DFT results

We ran r2SCAN+rVV10 on 1T-VSe2 and found that its interband contribution to ε_2 at 0.5 eV is 17, its interband contribution to ε_2 at 0.75 eV is 14, its interband contribution to ε_2 at 1 eV is 15, its interband contribution to ε_2 at 1.25 eV is 23, its interband contribution to ε_2 at 1.5 eV is 15 and its interband contribution to ε_2 at 2 eV is 15. We ran r2SCAN meta-GGA on LaNi3Sn2 in P-62m and found that its interband contribution to ε_2 at 3 eV is 11 and its interband contribution to ε_2 at 5 eV is 7.8. When TiZr2N2 in No. 12 is calculated with r2SCAN meta-GGA, the interband contribution to ε_2 at 3 eV is 12 and the interband contribution to ε_2 at 5 eV is 6.3. When PtY2Ge6 in No. 38 is calculated with r2SCAN meta-GGA, the interband contribution to ε_2 at 3 eV is 16 and the interband contribution to ε_2 at 5 eV is 8.3. We ran r2SCAN+rVV10 on RhSr2P in No. 160 and found that its interband contribution to ε_2 at 3 eV is 5.0 and its interband contribution to ε_2 at 5 eV is 3.7. When YPdAl in Pnma is calculated with r2SCAN meta-GGA, the interband contribution to ε_2 at 0.5 eV is 49, the interband contribution to ε_2 at 0.75 eV is 38, the interband contribution to ε_2 at 1 eV is 38, the interband contribution to ε_2 at 1.25 eV is 35, the interband contribution to ε_2 at 1.5 eV is 25 and the interband contribution to ε_2 at 2 eV is 18. When PdCo2Te6 in No. 162 is calculated with r2SCAN+rVV10, the interband contribution to ε_2 at 0.5 eV is 39, the interband contribution to ε_2 at 0.75 eV is 28, the interband contribution to ε_2 at 1 eV is 30, the interband contribution to ε_2 at 1.25 eV is 25, the interband contribution to ε_2 at 1.5 eV is 25 and the interband contribution to ε_2 at 2 eV is 22. When Pt14PdSb in No. 65 is calculated with r2SCAN meta-GGA, the interband contribution to ε_2 at 0.5 eV is 125, the interband contribution to ε_2 at 0.75 eV is 69, the interband contribution to ε_2 at 1 eV is 43, the interband contribution to ε_2 at 1.25 eV is 30, the interband contribution to ε_2 at 1.5 eV is 25 and the interband contribution to ε_2 at 2 eV is 18.